First-principles data

tetragonal AgCdCuGeSe$_4$ (I$\bar{4}$) was studied in HSE06+D3, where its calculated E$_g$ (direct) equals 0.95 eV, its calculated energy gap including spin-orbit interaction equals 0.86 eV, its crystal density equals 5.87 g/cm^3 and its energy relative to competing phases equals 12 meV per atom. cubic C$_{27}$Si$_{26}$Sn (F$\bar{4}$3m) was studied in r2SCANh, where its net spin moment equals 0.00 μB/atom. The (1 0 1) face of tetragonal Ca$_2$SSe (P$\bar{4}$m2) was studied in r2SCAN+rVV10, where its surface formation energy equals 0.68 J/m2. The (3 1 1) face of orthorhombic BOsTa (Pmma) was studied in r2SCAN+rVV10, where its surface formation energy equals 3.13 J/m2. Within r2SCAN+rVV10, the (1 0 0) face of cubic F$_6$NaP (Fm$\bar{3}$m) is found to have an electron affinity (semilocal DFT) of 1.52 eV and an ionisation energy I at the semilocal level of 9.91 eV. Within r²SCAN, the (0 1 0) face of orthorhombic Al$_3$Fe$_4$Ga (Pmmm) is found to have a surface formation energy of 1.81 J/m2. Within r2SCAN+D4, rhombohedral S$_3$SbSc (R$\bar{3}$m) is found to have a shear elastic modulus of 19 GPa and a Young's modulus of 49 GPa. Within r2SCAN+rVV10 with the RPA's correction, a neutral Ga vacancy in GaAlSb2 (I-42d) is found to have a RPA-corrected gallium vacancy formation energy of 3.08 eV. The (0 0 1) face of monoclinic CdNa$_2$O$_8$S$_2$ (C2/c) was studied in HSE06, as a correction to r2SCAN+rVV10, where its HSE06-calculated ionization energy (IE) equals 7.99 eV and its HSE06 electron affinity of the most stable surface equals 1.88 eV. monoclinic Hg$_3$S$_2$Se (Cc) was studied in r2SCAN+rVV10, where its net spin moment equals 0.00 μB/atom. As-site Te in tetragonal Al$_2$AsBi (I$\bar{4}$2d) was studied in a hydrogen-like model (on r2SCAN's band mass) (remark: a hydrogen-like estimate), where its E$_C$ − E$_D$ (HSE06) equals 0.01 eV and its depth of the deepest CTL from the closest band edge (HSE06 hybrid functional) equals 0.01 eV. Within r²SCAN, TiFeSb (F-43m) is found to have a B$_0$ of 102 GPa. Within r2SCAN+rVV10, Na3Sr4Al5 (P63/mmc) (remark: with most of the surface rearranged) is found to have an A({0001})/A$_{total}$ from the Wulff construction of 47.8 %. Within r²SCAN, the (10$\bar{1}$4) face of rhombohedral Mo$_2$TaTi$_2$ (R$\bar{3}$m) is found to have a surface formation energy of 2.60 J/m2. antiperovskite Sc3InN (Pm-3m) was studied in r2SCAN+rVV10, where its B$_0$ equals 116 GPa. The (0001) face of 1T-RhTe$_2$ (P$\bar{3}$m1) was studied in r²SCAN, where its OH adsorption energy (r2SCAN) equals 0.75 eV. hexagonal AsBCa$_3$O$_3$ (P6$_3$/mmc) was studied in HSE, where its calculated band-gap energy equals 3.11 eV. Within r²SCAN, the (1 1 $\bar{1}$) face of B-O$_5$Ta$_2$ is found to have a surface formation energy of 1.13 J/m2. Within DD-r2SCANH with spin-orbit coupling, Li7NbO6 (P1) is found to have an offset of the lowest direct gap above the band gap computed with DD-r²SCANH of 0.19 eV. The (1 1 4) face of orthorhombic GaGePd$_4$ (Pnma) was studied in r²SCAN, where its surface formation energy equals 1.30 J/m2. Within derived from the study of a defect (r2SCAN, against HSE06's band edges), and from the study of self-trapping (r2SCAN, with the carrier's self-interaction removed), rhombohedral BaCa$_6$O$_{17}$P$_4$ (R$\bar{3}$m) is found to have an energy change on substituting a proton for a hole of -0.93 eV. orthorhombic Ge$_2$STe (Pmc2$_1$) was studied in HSE, where its calculated band-gap energy equals 1.10 eV. Within r²SCAN, orthorhombic CeNp$_3$O$_8$ (Cmmm) is found to have a ΔE$_f$ of -3.70 eV atom⁻¹. Within r²SCAN, orthorhombic CoNdSi$_2$ (Cmcm) is found to have a crystal density of 6.29 g/cm^3, an energy relative to competing phases of -20 meV per atom and a total DOS at the Fermi energy of 0.47 per eV per atom.